First-principles data

| Compound | Space group | Method | Result | lab value |
|---|---|---|---|---|
| Dy2Ge6Se9 | #166 | r²SCAN+rVV10 | density 6.03 g/cm³; energy above competing phases 97 meV/atom | - |
| Sr4HgMn2O9 | #150 | r²SCAN+U | density 6.20 g/cm³; energy above competing phases 31 meV/atom | - |
| ZrNbN2 | P63/mmc | r²SCAN | density 7.78 g/cm³; energy above competing phases 117 meV/atom; cohesive energy 6.94 eV/atom; states at Fermi level 0.52 per eV per atom | - |
| CaTa2O6 | #60 | r²SCAN | density 7.28 g/cm³; cohesive energy 7.16 eV/atom | - |
| Ga3GeO6 | #8 | r²SCAN | density 5.74 g/cm³; energy above competing phases 169 meV/atom; cohesive energy 4.75 eV/atom; states at Fermi level 0.11 per eV per atom | - |
| wurtzite BeTe | #186 | r²SCAN | density 5.01 g/cm³; energy above competing phases 6 meV/atom; cohesive energy 3.49 eV/atom | BeTe (F-43m): cohesive energy = 661 kJ/mol (heats of formation); BeTe (zincblende, F-43m): density = 5.09 g/cm³ (calculated (X-ray) density) |
| InGaSe2S | Cmc21 | rev-vdW-DF2 | density 5.02 g/cm³; energy above competing phases 6 meV/atom | - |
| LaAgMgTeO6 | #4 | r²SCAN | density 6.71 g/cm³; cohesive energy 4.89 eV/atom | - |
| Mg2Hf3N5 | R-3m | r²SCAN | density 9.66 g/cm³; energy above competing phases 26 meV/atom; cohesive energy 6.40 eV/atom; states at Fermi level 0.09 per eV per atom | - |
| Na4Zn3V3O12Cl | R3c | r²SCAN | density 3.17 g/cm³; energy above competing phases 78 meV/atom; cohesive energy 4.69 eV/atom | - |
| NiGeO3 | #62 | r²SCAN+U | density 5.58 g/cm³; energy above competing phases 37 meV/atom | - |
| LiBiTe2 | Fdd2 | r²SCAN+rVV10 | density 6.53 g/cm³; energy above competing phases 43 meV/atom; cohesive energy 2.86 eV/atom | - |
| ordered Na0.5Li0.5MoOBrF4 | #2 | r²SCAN+rVV10 | density 3.75 g/cm³; energy above competing phases 33 meV/atom; cohesive energy 4.31 eV/atom | - |
| BaInSbF | #129 | r²SCAN+rVV10 | density 6.11 g/cm³; energy above competing phases 92 meV/atom; cohesive energy 4.04 eV/atom; states at Fermi level 0.22 per eV per atom | - |
| MgNbO3 | #161 | r²SCAN | density 4.95 g/cm³; energy above competing phases 127 meV/atom; cohesive energy 6.12 eV/atom; states at Fermi level 0.16 per eV per atom | - |
| ordered Rb0.5K0.5GaO2 | #61 | r²SCAN+rVV10 | density 4.40 g/cm³; energy above competing phases 8 meV/atom; cohesive energy 4.44 eV/atom | - |